crystal & space group & case & theory & remark & result \\
\hline
orthorhombic Ni5Ge & Cmmm & - & HSE & - & computed E_g 0.00 eV \\
tetragonal LaHfRh2 & P4/mmm & - & r2SCAN+SOC & - & density of electronic states g(E) within roughly 0.2 eV on either side of the Fermi level 0.762 states/eV per atom; mean Fermi velocity ⟨v_F⟩ 3.373 10⁵ m/s \\
TiRhAs & - & slab model of the (110) surface, approximately 8 Å thick, indexed in the ordered unit cell, with Sb on the outermost As sites & r2SCAN-L & - & work function φ 4.20 eV \\
Hf2TiNbSi8 & Pm & Zr substituting for Hf (site 1 of 2), 1 in 4 & r2SCAN+SOC & - & density of electronic states g(E) within roughly 0.4 eV on either side of the Fermi level 0.338 states/eV per atom \\
LaYInGa & - & (110) film, about 8 Å thick, with Tl for the outermost In & HSE & - & computed E_g 0.00 eV \\
monoclinic Pd8SbSe2 & C2/m & - & r²SCAN & - & lattice parameter a 14.93 Å; length of lattice vector b 4.070 Å; lattice constant c 6.250 Å; crystal density 10.47 g cm⁻³; mean NN distance 2.583 Å; interaxial angle β in the conventional cell 109.1 ° \\
rhombohedral MgLaSc2Pd4 & R-3m & (11-20) face, 4.6 Å thick & r²SCAN & - & computed E_g 0.00 eV \\
hexagonal NbCoP & P-62m & (10-10) face, 10.4 Å thick & GGA-PBEsol & - & surface energy γ 2.89 J m-2 \\
monoclinic La4NiPd3Zn2 & Cm & - & MACE-MPA-0 (machine-learned potential) & - & G_Hill 17.03 GPa; Young's modulus (Voigt–Reuss–Hill average) 46.96 GPa; maximum zone-centre vibrational frequency of the computational cell 156.5 cm-1; mixing energy relative to La2Ni2Zn and La2Pd2Zn in the Immm structure 1.203 meV per atom; Poisson's ratio (Hill) 0.379; v_L (polycrystal) 3.348 km s⁻¹ \\
Ba3Ru2O7 & I4/mmm & neutral Ba vacancy (12-fold site), 24-atom cell & PBEsol+DMFT & doubtful: the run may have ended in a false, metastable or unconverged electronic or spin state & largest long-lived d-shell local moment in the paramagnetic state 1.689 μB; largest equal-time local magnetic moment of any d shell 2.205 μB \\
trigonal CsAgSnCl6 & P312 & - & HSEsol & - & computed direct gap E_g,dir 3.136 eV \\
monoclinic ZrO2 & P21/c & Mn substituting for Zr, 1 in 8 & GGA-PBEsol & - & ΔE_sub 6.43 eV \\